At the RPBE on r²SCAN geometries level, the Ag_Al defect in RuAl (ruthenium aluminide) (Pm-3m) (remark: not checked against measurements) shows a solution energy (against bulk Ag and bulk Al) of 3.34 eV.